Calculated properties

## LaHfNO$_{2}$ [Pmma, orthorhombic]
SevenNet-l3i5 (machine-learned potential) results
remark: without LO-TO splitting
highest zone-center phonon: 837 cm-1

## VAl$_{2}$ [P6/mmm, hexagonal]
PBE results
remark: without LO-TO splitting
highest zone-center phonon: 397 cm-1